According to HSE06 + one-dimensional multiphonon theory, the H interstitial in monoclinic hafnium oxide (total spin moment of 1 μB in the 0 charge state and 0 μB in the -1 charge state) (remark: one charge is never the lowest (negative U); the host also self-traps holes; from an extrapolated curve; other routes probably dominate; near or past the s-wave limit, so it only shows fast capture; depends on where the coupling is taken; such values missed their lab check badly, and real capture can be far faster) has a direct nonradiative multiphonon hole capture cross section at room temperature, initial charge state -1 of 3.7e-16 cm², a direct nonradiative multiphonon hole capture cross section at T = 150 K, initial charge state -1 of 2.7e-16 cm², a direct nonradiative multiphonon hole capture cross section at T = 450 K, initial charge state -1 of 6.9e-16 cm², a nonradiative hole capture coefficient at room temperature, direct multiphonon emission, for a centre initially in charge state -1 of 2.4e-09 cm³/s and an apparent activation energy E_σ for hole capture at charge -1, from the cross-section near 300 K of 0.03 eV.